crystal, symmetry, functional, result, measured
AlGaTe3, "R32, No. 155", r2SCAN meta-GGA, crystallographic density Dx 5.794 g/cm^3; average distance from each atom to its closest neighbor 2.773 Å; lattice constant a 7.052 Å; c lattice constant 19.14 Å; mean distance d_avg of the 4 nearest atoms from the Te site 2.823 Å, -
NbOs3Rh6Ta2, "C2/m, No. 12", r2SCAN meta-GGA, crystallographic density Dx 15.60 g/cm^3; average distance from each atom to its closest neighbor 2.727 Å; lattice constant a 9.544 Å; b-axis lattice constant 5.457 Å; c lattice constant 6.718 Å; β angle of the conventional unit cell 90.79 degrees, -
AgF6HfRb, "P312, No. 149", r2SCAN meta-GGA, crystallographic density Dx 4.488 g/cm^3; average distance from each atom to its closest neighbor 2.150 Å; lattice constant a 6.091 Å; c lattice constant 5.595 Å; mean distance d_avg of the 6 nearest atoms from the Rb site 2.833 Å, -
AlMgSn2Y, "P3m1, No. 156", r2SCAN meta-GGA, crystallographic density Dx 4.789 g/cm^3; average distance from each atom to its closest neighbor 2.858 Å; lattice constant a 4.549 Å; c lattice constant 7.306 Å; mean distance d_avg of the 7 nearest atoms from the Sn site 2.958 Å, -
BaGa, "Imma, No. 74", DFT (PBEsol), crystallographic density Dx 5.773 g/cm^3; average distance from each atom to its closest neighbor 2.943 Å; lattice constant a 4.189 Å; b-axis lattice constant 5.600 Å; c lattice constant 10.16 Å; mean distance d_avg of the 2 nearest atoms from the Ga site 2.521 Å, -
O8Sc4Si, "C2/m, No. 12", r2SCAN meta-GGA, crystallographic density Dx 3.791 g/cm^3; average distance from each atom to its closest neighbor 1.913 Å; lattice constant a 12.65 Å; b-axis lattice constant 3.069 Å; c lattice constant 9.441 Å; β angle of the conventional unit cell 126.6 degrees, -
ordered Ga0.5Al0.5P0.75Sb0.25, "R3m, No. 160", r2SCAN meta-GGA, crystallographic density Dx 3.773 g/cm^3; average distance from each atom to its closest neighbor 2.398 Å; lattice constant a 3.983 Å; c lattice constant 39.22 Å; mean distance d_avg of the 4 nearest atoms from the Sb site 2.571 Å, -
Rb2YH5, I4mm, DFT (PBEsol), crystallographic density Dx 1.747 g/cm^3; average distance from each atom to its closest neighbor 2.262 Å; lattice constant a 6.836 Å; c lattice constant 10.78 Å; mean distance d_avg of the 4 nearest atoms from the Y site 2.092 Å, -
Ge3Sr2Zn, "Cm, No. 8", DFT (PBEsol), crystallographic density Dx 5.515 g/cm^3; average distance from each atom to its closest neighbor 2.749 Å; lattice constant a 10.84 Å; b-axis lattice constant 4.394 Å; c lattice constant 7.281 Å; β angle of the conventional unit cell 127.2 degrees, -
Ti8FeRuPd2, I4/mmm, r2SCAN meta-GGA, crystallographic density Dx 6.833 g/cm^3; average distance from each atom to its closest neighbor 2.671 Å; lattice constant a 4.306 Å; c lattice constant 19.73 Å; average distance between Ru and its 8 nearest neighbours 2.617 Å; average distance between Fe and its 8 nearest neighbours 2.617 Å, -
AgLi3Ru2Sc6, "I4mm, No. 107", r2SCAN meta-GGA, crystallographic density Dx 4.267 g/cm^3; average distance from each atom to its closest neighbor 2.865 Å; lattice constant a 4.621 Å; c lattice constant 21.89 Å; average distance between Ag and its 14 nearest neighbours 3.147 Å; average distance between Li and its 14 nearest neighbours 3.223 Å, -
BaCdSr2Te4, "P2/m, No. 10", r2SCAN meta-GGA, crystallographic density Dx 5.216 g/cm^3; average distance from each atom to its closest neighbor 3.240 Å; lattice constant a 8.214 Å; b-axis lattice constant 4.674 Å; c lattice constant 8.274 Å; β angle of the conventional unit cell 110.4 degrees, -
Bi4Ga7P2Sb, "R3m, No. 160", r2SCAN meta-GGA, crystallographic density Dx 6.385 g/cm^3; average distance from each atom to its closest neighbor 2.572 Å; lattice constant a 4.291 Å; c lattice constant 73.77 Å; mean distance d_avg of the 4 nearest atoms from the Bi site 2.694 Å, -
OSb2Sr5Te, "P4/mmm, No. 123", r2SCAN meta-GGA, crystallographic density Dx 4.664 g/cm^3; average distance from each atom to its closest neighbor 2.966 Å; lattice constant a 4.937 Å; c lattice constant 12.05 Å; avg. 1NN shell distance (Sr site) 3.076 Å, -
Y2AsPSe8, C2, rVV10, crystallographic density Dx 4.689 g/cm^3; average distance from each atom to its closest neighbor 2.450 Å; lattice constant a 9.654 Å; b-axis lattice constant 7.205 Å; c lattice constant 9.391 Å; β angle of the conventional unit cell 96.91 degrees, -
AlO3Sb, "R3m, No. 160", r2SCAN meta-GGA, crystallographic density Dx 5.761 g/cm^3; average distance from each atom to its closest neighbor 1.891 Å; lattice constant a 5.387 Å; c lattice constant 6.770 Å; mean distance d_avg of the 6 nearest atoms from the Al site 1.939 Å, -
BeHgMg2Se4, "R3m, No. 160", r2SCAN meta-GGA, crystallographic density Dx 4.827 g/cm^3; average distance from each atom to its closest neighbor 2.459 Å; lattice constant a 4.086 Å; c lattice constant 40.98 Å; avg. 1NN shell distance (Se site) 2.525 Å, -
TiW3, "P4/mmm, No. 123", r2SCAN meta-GGA, crystallographic density Dx 15.76 g/cm^3; average distance from each atom to its closest neighbor 2.737 Å; lattice constant a 4.479 Å; c lattice constant 3.148 Å; mean distance d_avg of the 8 nearest atoms from the Ti site 2.737 Å, -
LiAlS2, P3m1, HSE06 hybrid DFT, crystallographic density Dx 2.380 g/cm^3; average distance from each atom to its closest neighbor 2.389 Å; lattice constant a 3.517 Å; c lattice constant 6.388 Å; mean distance d_avg of the 4 nearest atoms from the Li site 2.425 Å, -
Ag2IrNiCu2Al2, P-4m2, r2SCAN meta-GGA, crystallographic density Dx 9.822 g/cm^3; average distance from each atom to its closest neighbor 2.606 Å; lattice constant a 3.902 Å; c lattice constant 7.193 Å; mean distance d_avg of the 14 nearest atoms from the Ag site 2.820 Å, -
CInOY, "R-3m, No. 166", HSE06 hybrid DFT, crystallographic density Dx 6.190 g/cm^3; average distance from each atom to its closest neighbor 2.250 Å; lattice constant a 3.595 Å; c lattice constant 33.33 Å; avg. 1NN shell distance (In site) 2.154 Å, -
CdSnO3, Cmcm, HSE06 hybrid DFT, crystallographic density Dx 7.716 g/cm^3; average distance from each atom to its closest neighbor 2.111 Å; lattice constant a 3.092 Å; b-axis lattice constant 10.30 Å; c lattice constant 7.541 Å; mean distance d_avg of the 8 nearest atoms from the Cd site 2.469 Å, "CdSnO3 (perovskite type, Pnma): density = 7.615 g/cm³ (X-ray cell volume)"
Ca4F3H5, "P-43m, No. 215", r2SCAN meta-GGA, crystallographic density Dx 2.303 g/cm^3; average distance from each atom to its closest neighbor 2.350 Å; lattice constant a 5.432 Å; average distance between F and its 4 nearest neighbours 2.350 Å; average distance between H and its 4 nearest neighbours 2.354 Å, -
F4La2O2Sr, "I4/mmm, No. 139", r2SCAN meta-GGA, crystallographic density Dx 5.880 g/cm^3; average distance from each atom to its closest neighbor 2.360 Å; lattice constant a 3.792 Å; c lattice constant 18.59 Å; mean distance d_avg of the 13 nearest atoms from the O site 2.907 Å, -
Cd2KMg2P3, "R-3m, No. 166", r2SCAN meta-GGA, crystallographic density Dx 3.538 g/cm^3; average distance from each atom to its closest neighbor 2.654 Å; lattice constant a 4.319 Å; c lattice constant 35.34 Å; avg. 1NN shell distance (P site) 2.681 Å, -
RuY3Zn2, "P4/mmm, No. 123", r2SCAN meta-GGA, crystallographic density Dx 6.378 g/cm^3; average distance from each atom to its closest neighbor 3.012 Å; lattice constant a 3.500 Å; c lattice constant 10.59 Å; mean distance d_avg of the 14 nearest atoms from the Zn site 3.269 Å, -
AlAs3BiIn3, "R3m, No. 160", r2SCAN meta-GGA, crystallographic density Dx 5.705 g/cm^3; average distance from each atom to its closest neighbor 2.641 Å; lattice constant a 4.342 Å; c lattice constant 43.07 Å; mean distance d_avg of the 4 nearest atoms from the Bi site 2.788 Å, -
Li2SbTe, "Amm2, No. 38", DFT (PBEsol), crystallographic density Dx 4.548 g/cm^3; average distance from each atom to its closest neighbor 2.750 Å; lattice constant a 5.117 Å; b-axis lattice constant 4.038 Å; c lattice constant 9.304 Å; mean distance d_avg of the 7 nearest atoms from the Li site 2.849 Å, -
PbZn3Se2Te2, Pm, HSE06 hybrid DFT, crystallographic density Dx 5.878 g/cm^3; average distance from each atom to its closest neighbor 2.560 Å; lattice constant a 7.179 Å; b-axis lattice constant 4.325 Å; c lattice constant 8.090 Å; β angle of the conventional unit cell 113.3 degrees, -
Br3Cd, "C2, No. 5", DFT (PBEsol), crystallographic density Dx 4.115 g/cm^3; average distance from each atom to its closest neighbor 2.578 Å; lattice constant a 12.09 Å; b-axis lattice constant 6.330 Å; c lattice constant 8.845 Å; β angle of the conventional unit cell 122.8 degrees, -
AlHf2, "P-62m, No. 189", r2SCAN meta-GGA, crystallographic density Dx 10.51 g/cm^3; average distance from each atom to its closest neighbor 2.959 Å; lattice constant a 5.434 Å; c lattice constant 4.745 Å; mean distance d_avg of the 12 nearest atoms from the Hf site 3.085 Å, AlHf2 (I4/mcm): density = 10.283 g/cm³ (X-ray)
ordered ZnSn0.5Ge0.5Sb2, "I-4, No. 82", r2SCAN meta-GGA, crystallographic density Dx 5.597 g/cm^3; average distance from each atom to its closest neighbor 2.661 Å; lattice constant a 6.216 Å; c lattice constant 12.43 Å; mean distance d_avg of the 4 nearest atoms from the Sb site 2.693 Å, -